ωB97M-V/SMD//B3LYP-D4 gives the aqueous cleavage of the Hf-N bond of Hf(OH)3-NHHf(OH)3 (a cluster model of the oxidised surface of a nitride of Hf) by HF2⁻ (3 further explicit waters, etchant at 1 mol/L, a path on which the metal first binds the new group) (remark: this method missed its lab check; no saddle was found, so a constrained structure stands in for it; includes the metal's uptake of water; the metal may hold too few waters; forms with a further bridge, which can be much lower, were left out) an electronic energy of the third transition state relative to the separated reactants (Hf-N breaks) of -266.8 kJ/mol. ωB97M-V/SMD//B3LYP-D4 gives the Ge-H bond of GeH3-H broken by aqueous OH⁻ in the presence of N(CH3)4⁺ (associative mechanism, 3 additional explicit waters, preformed etchant complex at 1 mol/L) (remark: this method missed its lab check; a structure keeps a stray imaginary mode) an electronic energy of the third transition state relative to the separated reactants (H transfer) of 69.5 kJ/mol. ωB97M-V/SMD//B3LYP-D4 predicts that the aqueous cleavage of the Si-O bond of Si(OH)2F-OSiH3 (a cluster model of SiO2) by HF2⁻ (2 further explicit waters, etchant at 1 mol/L, associative path) (remark: this method missed its lab check; no saddle was found, so a constrained structure stands in for it) has an electronic energy of the third transition state relative to the separated reactants (Si-O breaks) of -39.9 kJ/mol.